First-principles data

## C20H10O2 (C2/c)
r2SCAN+rVV10 results
carbon 2p occupation number per atom: 2.6
VBM-referenced center of mass of the occupied C 2p partial DOS: -5.73 eV
hydrogen 1s occupation number per atom: 0.7
VBM-referenced center of mass of the occupied H 1s partial DOS: -6.74 eV
oxygen 2p occupation number per atom: 4.0
VBM-referenced center of mass of the occupied O 2p partial DOS: -6.16 eV

## Zr2Ag2Zn15 (R-3m)
r²SCAN results
zirconium 4d occupation number per atom: 3.7
centre of gravity of the occupied Zr 4d states with respect to the Fermi energy: -1.80 eV
silver 4d occupation number per atom: 9.8
centre of gravity of the occupied Ag 4d states with respect to the Fermi energy: -5.36 eV
zinc 3d occupation number per atom: 10
centre of gravity of the occupied Zn 3d states with respect to the Fermi energy: -7.83 eV

## EuIrGe2 (Cmcm)
r²SCAN results
germanium 4s occupation number per atom: 1.3
centre of gravity of the occupied Ge 4s states with respect to the Fermi energy: -9.04 eV
germanium 4p occupation number per atom: 2.7
centre of gravity of the occupied Ge 4p states with respect to the Fermi energy: -3.39 eV

## LaTa2Fe9 (R-3m)
r²SCAN results
iron 3d occupation number per atom: 6.7
centre of gravity of the occupied Fe 3d states with respect to the Fermi energy: -2.59 eV

## Cs4(O2)F3 (C2/c)
r2SCAN+rVV10 results
cesium 5p occupation number per atom: 5.9
VBM-referenced center of mass of the occupied Cs 5p partial DOS: -7.97 eV
oxygen 2p occupation number per atom: 4.3
VBM-referenced center of mass of the occupied O 2p partial DOS: -4.20 eV
fluorine 2p occupation number per atom: 5.8
VBM-referenced center of mass of the occupied F 2p partial DOS: -2.85 eV

## tin(II) hydrogen phosphate (P21/c)
r2SCAN+rVV10 results
phosphorus 3p occupation number per atom: 1.1
VBM-referenced center of mass of the occupied P 3p partial DOS: -6.42 eV
oxygen 2p occupation number per atom: 5.0
VBM-referenced center of mass of the occupied O 2p partial DOS: -4.21 eV

## C24H28F10N2O6 (P-1)
r2SCAN+rVV10 results
carbon 2p occupation number per atom: 2.5
VBM-referenced center of mass of the occupied C 2p partial DOS: -6.22 eV
hydrogen 1s occupation number per atom: 0.7
VBM-referenced center of mass of the occupied H 1s partial DOS: -5.91 eV
oxygen 2p occupation number per atom: 4.4
VBM-referenced center of mass of the occupied O 2p partial DOS: -4.19 eV

## NdGa6 (P4/nbm)
r²SCAN results
neodymium 5d occupation number per atom: 2.3
centre of gravity of the occupied Nd 5d states with respect to the Fermi energy: -2.52 eV
gallium 4s occupation number per atom: 1.0
centre of gravity of the occupied Ga 4s states with respect to the Fermi energy: -6.68 eV
gallium 4p occupation number per atom: 2.0
centre of gravity of the occupied Ga 4p states with respect to the Fermi energy: -3.75 eV